DFT results

Within r2SCAN+rVV10, monoclinic NbMoO5Cl (space group Pm, monoclinic) is found to have a calculated minimum direct band gap of 2.63 eV.
orthorhombic TiAsTe (space group Immm, orthorhombic) was studied in HSE, where its calculated band gap equals 0.00 eV.